reaction RhCp(CO)2* + O* → Rh(CO)2* + cyclo[CH(O)CHCHCHCH]* on Rh(211)
functional: rev-vdW-DF2
remark: this method missed its lab check; a bond is so stretched that an adsorbate may be little more than its pieces; the barrier may be far too high, as the path may not begin at the reactant's lowest pose
ΔE‡ from the separately adsorbed reactants: 1.86 eV

the reaction TaCl5* + H* → TaCl4* + HCl* on Si-terminated TaSi2(10-12) precovered with 13.8 H per nm², 1.53 nm² cell
functional: rev-vdW-DF2
remark: this method missed its lab check on clean surfaces' barriers; the surface itself rearranges; the layer rearranges into a higher form than its reference, and a lower one may exist; the barrier may be too low, as DFT didn't follow the whole path; DFT didn't follow the whole path
ΔE‡ from the separately adsorbed reactants: 1.84 eV

reaction Co(acac)2* + H* → Co(acac)* + Hacac* on Co/Si-terminated CoSi2(110), Hacac: acetylacetone (enol), acac: acetylacetonate
functional: rev-vdW-DF2
remark: this method missed its lab check; a lower path, on which other bonds change too, may exist; only an estimate, as no saddle converged
ΔE‡ from the separately adsorbed reactants: 2.12 eV

reaction Ir(C2H4)2(Cp)* + O* → Ir(cyclo[CCHCHCHCH])(C2H4)2* + OH* on Ir(211)
functional: RPBE//rev-vdW-DF2
remark: an adsorbate's ring lies on the surface, and has nearly left its metal; the barrier may be too low, as DFT didn't follow the whole path; the barrier may be far too high, as the path may not begin at the reactant's lowest pose
ΔE‡ from the separately adsorbed reactants: 2.04 eV

surface reaction NiCl₂(ads) + BH₂(ads) → NiCl(ads) + BH₂Cl(ads) on Ni(111)
functional: r2SCAN+rVV10//rev-vdW-DF2
remark: the same calculation in rev-vdW-DF2 missed its lab check; only an estimate, as no saddle converged
ΔE‡ from the separately adsorbed reactants: 0.44 eV

Al(CH₃)₃I* + ZrI₃* → Al(CH₃)₂I* + Zr(CH₃)I₃* over Al-terminated ZrAl₃(110) in the D0_23 structure
functional: RPBE//rev-vdW-DF2
remark: an adsorbate has partly split; the saddle is only one stage's, and another may be higher; the barrier may be too low, as DFT didn't follow the whole path; DFT didn't follow the whole path
ΔE‡ from the separately adsorbed reactants: 0.72 eV

CH₂C(O)CHCHCHCH + O → CH₂C(O)CHCHCHC + OH reaction with all species adsorbed on Pt(111)
functional: r2SCAN+rVV10//rev-vdW-DF2
remark: the same calculation in rev-vdW-DF2 missed its lab check
ΔE‡ from the separately adsorbed reactants: 1.49 eV

hydrogen-assisted abstraction MoOF₄* + H* → MoOF₃* + HF* on Mo(110) precovered with 10.7 H per nm², 1.12 nm² of surface per periodic cell
functional: optB88-vdW//rev-vdW-DF2
remark: the same calculation in rev-vdW-DF2 missed its lab check on clean surfaces' barriers; the barrier may be too high, as the path starts above the reactants' lowest state; the barrier may be too low, as DFT didn't follow the whole path
ΔE‡ from the separately adsorbed reactants: 1.72 eV